Zr diffusion along the fcc Cu Σ3[1-10](112) STGB by RPBE (remark: the same calculation in r2SCAN missed its lab check) -> segregation energy referenced to the solute's lowest-energy site in bulk Cu (negative values favor segregation) -0.56 eV